Compound & Symmetry & System & Method & Remark & Result \\
\hline
tetragonal SnO & - & Cr dopant on a Sn site, using elemental reference phases for the atomic chemical potentials & rev-vdW-DF2 with HSE06 band edges & an unsure finite-size correction; not checked against measurements & ΔH$_{f}$ (E$_{F}$ = E$_{VBM}$ + E$_{g}$/2) 0.25 eV; defect charge state q (E$_{F}$ at midgap) 0.00 e \\
Si$_{2}$ON$_{2}$ & Cmc2$_{1}$, orthorhombic & Nb dopant on a Si site, using elemental reference phases for the atomic chemical potentials & rev-vdW-DF2 with HSE06 band edges & not checked against measurements & ΔH$_{f}$ (E$_{F}$ = E$_{VBM}$ + E$_{g}$/2) 2.96 eV; defect charge state q (E$_{F}$ at midgap) 1 e \\
HfO2 & Pca21 & interstitial Na, with the pure elements as reservoirs & HSE06 hybrid DFT & a lower state may be missing; not checked against measurements & ΔH$_{f}$ (E$_{F}$ = E$_{VBM}$ + E$_{g}$/2) 2.58 eV; defect charge state q (E$_{F}$ at midgap) 1 e; defect formation energy at the valence band maximum (q = +1) -0.46 eV \\
rutile TiO2 & P42/mnm & Mg on Ti's site, with the pure elements as reservoirs & rev-vdW-DF2 with HSE06 band edges & not checked against measurements & ΔH$_{f}$ (E$_{F}$ = E$_{VBM}$ + E$_{g}$/2) 2.91 eV; defect charge state q (E$_{F}$ at midgap) -2 e \\
GaAl$_{7}$N$_{8}$ & Cm, monoclinic & Zn dopant on an Al site, chemically ordered alloy, 2a site, 4 N neighbors, mean bond length 1.90 Å, elemental reservoirs & r2SCAN with HSE06 band edges & not checked against measurements & ΔH$_{f}$ (E$_{F}$ = E$_{VBM}$ + E$_{g}$/2) 3.34 eV; defect charge state q (E$_{F}$ at midgap) -1 e \\
HfZrO4 & P21 & B on Zr's site, an ordered alloy, with the pure elements as reservoirs & HSE06 hybrid DFT & a hybrid suits this metal reservoir poorly; not checked against measurements & ΔH$_{f}$ (E$_{F}$ = E$_{VBM}$ + E$_{g}$/2) 5.41 eV; defect charge state q (E$_{F}$ at midgap) -1 e; defect formation energy at the valence band maximum (q = +3) 3.81 eV; defect formation energy at the valence band maximum (q = +2) 4.91 eV; defect formation energy at the valence band maximum (q = -1) 8.28 eV \\
quartz (SiO$_{2}$) & P3$_{2}$21, trigonal & C interstitial, using elemental reference phases for the atomic chemical potentials & rev-vdW-DF2 with HSE06 band edges & a lower state may be missing; not checked against measurements & ΔH$_{f}$ (E$_{F}$ = E$_{VBM}$ + E$_{g}$/2) 4.49 eV; defect charge state q (E$_{F}$ at midgap) 0.00 e \\
GeAsSe & Pnna, orthorhombic & H dopant on a Se site, using elemental reference phases for the atomic chemical potentials & r2SCAN+rVV10 with HSE06 band edges & not checked against measurements & ΔH$_{f}$ (E$_{F}$ = E$_{VBM}$ + E$_{g}$/2) 2.03 eV; defect charge state q (E$_{F}$ at midgap) 0.00 e \\
wurtzite ZnO & - & P interstitial, using elemental reference phases for the atomic chemical potentials & HSE06 hybrid DFT & a lower state may be missing; an unsure finite-size correction; the guest may have taken a host atom's site; not checked against measurements & ΔH$_{f}$ (E$_{F}$ = E$_{VBM}$ + E$_{g}$/2) -0.49 eV; defect charge state q (E$_{F}$ at midgap) 5 e; defect formation energy at the valence band maximum (q = +5) -6.85 eV \\
tellurantimony (Sb$_{2}$Te$_{3}$) & - & As dopant on a Sb site, using elemental reference phases for the atomic chemical potentials & HSE06 hybrid DFT & an unsure finite-size correction; not checked against measurements & ΔH$_{f}$ (E$_{F}$ = E$_{VBM}$ + E$_{g}$/2) 0.47 eV; defect charge state q (E$_{F}$ at midgap) 0.00 e; defect formation energy at the valence band maximum (q = 0) 0.47 eV \\
alpha-Ga$_{2}$O$_{3}$ & - & Zn dopant on a Ga site, using elemental reference phases for the atomic chemical potentials & rev-vdW-DF2 with HSE06 band edges & not checked against measurements & ΔH$_{f}$ (E$_{F}$ = E$_{VBM}$ + E$_{g}$/2) 2.19 eV; defect charge state q (E$_{F}$ at midgap) -1 e \\
B-Ta2O5 & C2/c & Si on O's site, on the 4e site with 2 Ta neighbours at a mean 1.91 Å, with the pure elements as reservoirs & rev-vdW-DF2 with HSE06 band edges & a lower state may be missing; an unsure finite-size correction; not checked against measurements & ΔH$_{f}$ (E$_{F}$ = E$_{VBM}$ + E$_{g}$/2) -1.03 eV; defect charge state q (E$_{F}$ at midgap) 6 e \\
ScAl7N8 & Cm & Mo on Sc's site, an ordered alloy, with the pure elements as reservoirs & r2SCAN with HSE06 band edges & not checked against measurements & ΔH$_{f}$ (E$_{F}$ = E$_{VBM}$ + E$_{g}$/2) 4.10 eV; defect charge state q (E$_{F}$ at midgap) 1 e \\
4H-SiC & - & Zn dopant on a C site, Wyckoff site 2b, CN = 4 (Si), d$_{avg}$ = 1.88 Å, elemental reservoirs & HSE06 hybrid DFT & not checked against measurements & ΔH$_{f}$ (E$_{F}$ = E$_{VBM}$ + E$_{g}$/2) 7.55 eV; defect charge state q (E$_{F}$ at midgap) 1 e; defect formation energy at the valence band maximum (q = +4) 4.09 eV; defect formation energy at the valence band maximum (q = +3) 4.49 eV; defect formation energy at the valence band maximum (q = +2) 5.08 eV; defect formation energy at the valence band maximum (q = +1) 5.99 eV \\
3R-MoS$_{2}$ & - & Al interstitial, using elemental reference phases for the atomic chemical potentials & rev-vdW-DF2 with HSE06 band edges & a lower state may be missing; not checked against measurements & ΔH$_{f}$ (E$_{F}$ = E$_{VBM}$ + E$_{g}$/2) 1.17 eV; defect charge state q (E$_{F}$ at midgap) 1 e \\
YAl$_{3}$N$_{4}$ & Cm, monoclinic & Ta dopant on an Al site, chemically ordered alloy, 2a site, 4 N neighbors, mean bond length 1.95 Å, elemental reservoirs & rev-vdW-DF2 with HSE06 band edges & not checked against measurements & ΔH$_{f}$ (E$_{F}$ = E$_{VBM}$ + E$_{g}$/2) 0.33 eV; defect charge state q (E$_{F}$ at midgap) 2 e \\